Calculated properties

According to rev-vdW-DF2, BaRh2In [R-3m, #166] has an average DOS within approximately ±0.2 eV of the Fermi level of 0.769 states/eV per atom and an average electron speed at the Fermi level of 3.511 10⁵ m/s. At the PBEsol level, L12 Ag3In shows an average DOS within approximately ±0.2 eV of the Fermi level of 0.295 states/eV per atom and an average electron speed at the Fermi level of 12.24 10⁵ m/s. At the mBEEF level, LaAu4 [I4/mmm] shows an average DOS within approximately ±0.2 eV of the Fermi level of 0.347 states/eV per atom. According to WC, VTa [P4/nmm, #129] has an average DOS within approximately ±0.2 eV of the Fermi level of 1.557 states/eV per atom and an average electron speed at the Fermi level of 3.841 10⁵ m/s. According to rVV10, Zr6IrPd [I4/mmm] has an average DOS within approximately ±0.2 eV of the Fermi level of 0.958 states/eV per atom. At the SOGGA level, AlB4N3P2 [Cm, #8] shows an average DOS within approximately ±0.2 eV of the Fermi level of 0.148 states/eV per atom. At the PBEsol level, YVB4 [P6/mmm, #191] shows an average DOS within approximately ±0.2 eV of the Fermi level of 0.205 states/eV per atom, a Hill shear modulus of 221.7 GPa, an E_VRH of 500.3 GPa, a C11 of 543.7 GPa, a C12 of 48.53 GPa and a C13 of 104.0 GPa. According to BEEF-vdW, Sc2Ti3N4 [P-3m1] (on the lattice of Sc2Hf3N4) (remark: doubtful) has an average DOS within approximately ±0.2 eV of the Fermi level of 0.541 states/eV per atom. According to PBEsol, La2Y2PSbBi2 [P2/m, #10] has an average DOS within approximately ±0.2 eV of the Fermi level of 0.174 states/eV per atom. According to TM, WMoIrRu [Pmmm, #47] has an average DOS within approximately ±0.2 eV of the Fermi level of 0.769 states/eV per atom and an average electron speed at the Fermi level of 6.026 10⁵ m/s. At the SCAN+rVV10 level, V3Se2 [I4/mmm, #139] (in the Nb3Se2 lattice) shows an average DOS within approximately ±0.2 eV of the Fermi level of 0.900 states/eV per atom. According to PBEsol, LaInO [P4/nmm, #129] (remark: doubtful) has an average DOS within approximately ±0.2 eV of the Fermi level of 0.482 states/eV per atom. According to AM05, Sc3NiCu2 [Cmmm, #65] has an average DOS within approximately ±0.2 eV of the Fermi level of 0.706 states/eV per atom. According to HSE06, VWCN [Pm, #6] (in the TaWCN lattice) has an average DOS within approximately ±0.2 eV of the Fermi level of 0.075 states/eV per atom. At the MS-B86bl level, Ti2WCu [Fm-3m, #225] shows an average DOS within approximately ±0.2 eV of the Fermi level of 0.754 states/eV per atom and an average electron speed at the Fermi level of 3.725 10⁵ m/s. At the optB88-vdW level, ZrTi2Te6 [P-31m, #162] shows an average DOS within approximately ±0.2 eV of the Fermi level of 0.487 states/eV per atom. At the GFN1-xTB (tight binding) level, Ge5Si2C [Cmm2, #35] shows an average DOS within approximately ±0.2 eV of the Fermi level of 0.176 states/eV per atom. According to optB88-vdW, TiPtZnIn [F-43m] (remark: doubtful: the average over energy may be far from the value at the Fermi level itself, and can even change the other way) has an average DOS within approximately ±0.2 eV of the Fermi level of 0.594 states/eV per atom. At the HSE06 level, VPdSi [P6_3/mmc, #194] shows an average DOS within approximately ±0.2 eV of the Fermi level of 0.238 states/eV per atom, a near-EF spin polarization of -2.26 % and a largest atomic spin magnetic moment of 2.390 μ_B. At the optB88-vdW level, ditungsten nitride (W2N) [Pnnm, #58] shows an average DOS within approximately ±0.2 eV of the Fermi level of 0.565 states/eV per atom. At the r2SCAN+SOC level, BaLa2Zn3 [P4/mmm, #123] shows an average DOS within approximately ±0.2 eV of the Fermi level of 0.789 states/eV per atom. According to PBEsol, Ca4Pd4MgZn [C2/m, #12] has an average DOS within approximately ±0.2 eV of the Fermi level of 0.402 states/eV per atom, a Hill shear modulus of 28.42 GPa, an E_VRH of 74.46 GPa, a polycrystalline Poisson's ratio ν (Hill average) of 0.310, a polycrystalline longitudinal elastic wave velocity vl of 4.431 km/s and a S-wave velocity of the polycrystalline material of 2.326 km/s. At the PBEsol level, Ti2Zr4B3C [C2, #5] shows an average DOS within approximately ±0.2 eV of the Fermi level of 0.590 states/eV per atom, a Hill shear modulus of 73.98 GPa, an E_VRH of 189.7 GPa, a polycrystalline Poisson's ratio ν (Hill average) of 0.282, a polycrystalline longitudinal elastic wave velocity vl of 6.603 km/s and a S-wave velocity of the polycrystalline material of 3.636 km/s. According to MS2, LaPdNiZn [R3m, #160] has an average DOS within approximately ±0.2 eV of the Fermi level of 0.494 states/eV per atom and an average electron speed at the Fermi level of 4.344 10⁵ m/s.